Simulation summary

1. Ca2Ni3P4 (space group P-4m2): r²SCAN mean Bader basin volume (Ca) 12.0 Å³, mean Bader basin volume (Ni) 12.4 Å³, mean Bader basin volume (P) 19.1 Å³
2. Ca4YAu5 (space group P4/mmm): r²SCAN mean Bader basin volume (Ca) 13.9 Å³, mean Bader basin volume (Y) 15.2 Å³, mean Bader basin volume (Au) 32.7 Å³
3. LiRa₄Bi₃O₁₂ (space group Im3̄m): r²SCAN mean Bader basin volume (Li) 3.7 Å³, mean Bader basin volume (Ra) 26.0 Å³, mean Bader basin volume (Bi) 12.2 Å³, mean Bader basin volume (O) 14.6 Å³
4. Na2CeCuCl8 (space group P-1): r2SCAN+U+rVV10 mean Bader basin volume (Na) 9.2 Å³, mean Bader basin volume (Ce) 17.7 Å³, mean Bader basin volume (Cu) 11.5 Å³, mean Bader basin volume (Cl) 31.7 Å³
5. BaMg₂Ga₄Al (space group R3̄m): r²SCAN mean Bader basin volume (Ba) 30.2 Å³, mean Bader basin volume (Mg) 8.2 Å³, mean Bader basin volume (Ga) 29.7 Å³, mean Bader basin volume (Al) 15.5 Å³
6. rubidium disulfide (space group Immm): r2SCAN+rVV10 mean Bader basin volume (Rb) 29.3 Å³, mean Bader basin volume (S) 36.7 Å³
7. rock-salt gallium telluride: r²SCAN mean Bader basin volume (Ga) 17.7 Å³, mean Bader basin volume (Te) 32.6 Å³
8. La2Sn (space group I4/mmm): r²SCAN mean Bader basin volume (La) 28.7 Å³, mean Bader basin volume (Sn) 38.5 Å³
9. Au₄SnBi₂Sb (space group I4/mmm): r2SCAN+rVV10 mean Bader basin volume (Au) 24.9 Å³, mean Bader basin volume (Sn) 21.1 Å³, mean Bader basin volume (Bi) 23.6 Å³, mean Bader basin volume (Sb) 23.6 Å³
10. CsAcHgS₃ (space group P2₁/m): r2SCAN+rVV10 mean Bader basin volume (Cs) 38.2 Å³, mean Bader basin volume (Hg) 23.6 Å³, mean Bader basin volume (Ac) 25.0 Å³, mean Bader basin volume (S) 34.7 Å³
11. BaPdP₂ (space group Cmcm): r²SCAN mean Bader basin volume (Ba) 24.3 Å³, mean Bader basin volume (Pd) 18.3 Å³, mean Bader basin volume (P) 21.2 Å³
12. Y₂ThRu₃ (space group P3̄m1): r²SCAN mean Bader basin volume (Y) 14.3 Å³, mean Bader basin volume (Th) 21.2 Å³, mean Bader basin volume (Ru) 24.1 Å³
13. YMg₄Rh₅ (space group P4/mmm): r²SCAN mean Bader basin volume (Y) 13.5 Å³, mean Bader basin volume (Mg) 5.3 Å³, mean Bader basin volume (Rh) 24.7 Å³
14. La₂GaSb (space group Cmcm): r2SCAN+rVV10 mean Bader basin volume (La) 25.8 Å³, mean Bader basin volume (Ga) 32.6 Å³, mean Bader basin volume (Sb) 44.3 Å³
15. Co₂RhIr (space group I4̄m2): r²SCAN mean Bader basin volume (Co) 10.0 Å³, mean Bader basin volume (Rh) 14.0 Å³, mean Bader basin volume (Ir) 16.2 Å³
16. ZnNiAlO₄ (space group C2/c): r2SCAN+U mean Bader basin volume (Zn) 10.3 Å³, mean Bader basin volume (Al) 3.2 Å³, mean Bader basin volume (Ni) 7.5 Å³, mean Bader basin volume (O) 11.6 Å³
17. C₁₃H₁₁NO₃S (space group P1̄): r2SCAN+rVV10 mean Bader basin volume (C) 10.6 Å³, mean Bader basin volume (H) 6.3 Å³, mean Bader basin volume (O) 14.8 Å³, mean Bader basin volume (N) 6.9 Å³, mean Bader basin volume (S) 23.0 Å³
18. Rb₂MoF₇ (space group Pmn2₁): r2SCAN+U mean Bader basin volume (Rb) 25.7 Å³, mean Bader basin volume (Mo) 9.0 Å³, mean Bader basin volume (F) 15.5 Å³
19. SrZnGa₃ (space group I4̄m2): r²SCAN mean Bader basin volume (Sr) 19.0 Å³, mean Bader basin volume (Zn) 18.5 Å³, mean Bader basin volume (Ga) 21.4 Å³
20. Ba₂MgAsP (space group Cmc2₁): r2SCAN+rVV10 mean Bader basin volume (Ba) 29.5 Å³, mean Bader basin volume (Mg) 7.6 Å³, mean Bader basin volume (As) 48.8 Å³, mean Bader basin volume (P) 40.5 Å³
21. RbLuZnO3 (space group Cmcm): r²SCAN mean Bader basin volume (Rb) 25.8 Å³, mean Bader basin volume (Lu) 12.1 Å³, mean Bader basin volume (Zn) 10.7 Å³, mean Bader basin volume (O) 16.7 Å³
22. CuBe2GaSe4 (space group I-42m): r²SCAN mean Bader basin volume (Cu) 14.8 Å³, mean Bader basin volume (Be) 2.5 Å³, mean Bader basin volume (Ga) 14.1 Å³, mean Bader basin volume (Se) 30.4 Å³
23. Ag2TaSe4 (space group P-42m): r2SCAN+rVV10 mean Bader basin volume (Ag) 22.9 Å³, mean Bader basin volume (Ta) 15.0 Å³, mean Bader basin volume (Se) 34.3 Å³
24. HfCuGa5 (space group P4/mmm): r²SCAN mean Bader basin volume (Hf) 14.9 Å³, mean Bader basin volume (Cu) 13.2 Å³, mean Bader basin volume (Ga) 17.5 Å³
25. TaNiS₃ (space group P2₁/m): r2SCAN+rVV10 mean Bader basin volume (Ni) 12.0 Å³, mean Bader basin volume (Ta) 12.1 Å³, mean Bader basin volume (S) 23.5 Å³
26. CsCl-type LuCd (space group Pm3̄m): r²SCAN mean Bader basin volume (Lu) 17.7 Å³, mean Bader basin volume (Cd) 30.6 Å³
27. LiSrTmCl6 (space group P-31c): r2SCAN+rVV10 mean Bader basin volume (Li) 3.6 Å³, mean Bader basin volume (Sr) 19.1 Å³, mean Bader basin volume (Tm) 13.7 Å³, mean Bader basin volume (Cl) 33.0 Å³
28. Ba₃PdAs₂ (space group Pnma): r2SCAN+rVV10 mean Bader basin volume (Ba) 29.5 Å³, mean Bader basin volume (Pd) 24.5 Å³, mean Bader basin volume (As) 37.3 Å³
29. Rb₂Tl₃InBr₆ (space group C2/m): r2SCAN+rVV10 mean Bader basin volume (Rb) 28.7 Å³, mean Bader basin volume (Tl) 33.6 Å³, mean Bader basin volume (In) 32.8 Å³, mean Bader basin volume (Br) 42.3 Å³
30. Ra₂CuO₂Br (space group R3̄m): r2SCAN+rVV10 mean Bader basin volume (Ra) 31.9 Å³, mean Bader basin volume (Cu) 26.1 Å³, mean Bader basin volume (O) 17.9 Å³, mean Bader basin volume (Br) 41.2 Å³
31. HfWSi (space group Pnma): r²SCAN mean Bader basin volume (Hf) 13.7 Å³, mean Bader basin volume (W) 18.4 Å³, mean Bader basin volume (Si) 17.2 Å³
32. FrRbTiSe3 (space group C2/m): r2SCAN+rVV10 mean Bader basin volume (Fr) 44.9 Å³, mean Bader basin volume (Rb) 29.7 Å³, mean Bader basin volume (Ti) 11.2 Å³, mean Bader basin volume (Se) 44.3 Å³